Computed values

Task: estimate the rVV10 result for Nb₃WS₈ (R3m, No. 160).
Answer: DOS within ~0.4 eV of E_F 0.623 states/eV per atom, isotropic shear modulus μ (Hill approximation) 29.83 GPa, Young's modulus (Voigt–Reuss–Hill average) 75.63 GPa, elastic stiffness constant C11 185.8 GPa, elastic stiffness constant C12 57.87 GPa and elastic stiffness constant C13 11.63 GPa